First-principles data

With rev-vdW-DF2, we obtain for the reaction Al(Me-amd)(CH3)2* → Al(Me-amd)(CH3)* + CH3* on Ru(10-11) (Me-amd: N,N'-dimethylacetamidinate) (remark: this method missed its lab check; the saddle is mainly another motion than the bond's breaking) an activation barrier from the adsorbed reactant of 0.06 eV and an energy of the transition state relative to the gas-phase reactant of -3.05 eV.

Calculations on the bond scission of adsorbed Mo(OH) that gives MoO* and H* on molybdenum (110) with optB88-vdW//rev-vdW-DF2 (remark: the same calculation in rev-vdW-DF2 missed its lab check) yield an activation barrier from the adsorbed reactant of 0.72 eV.